alpha-quartz SiO₂ (P3₂21), Sc_Si defect, charge +1, spin 1, about C1 symmetry | r2SCAN on HSE06 geometries (remark: a lower, rearranged state exists) | net spin magnetization summed over all O sites 2.03 electrons | net spin magnetization summed over all Sc sites -0.02 electrons | net spin magnetization summed over all Si sites -0.01 electrons